DFT results

crystal & symmetry & case & theory & formation energy [eV] \\
\hline
In3GaSe3S & P3m1, trigonal & neutral In on the Se site (In_Se) (site 3 of 3), 32-atom cell, from the pure elements & PET-OMat-S+D3(BJ) (machine-learned potential) & 2.54 \\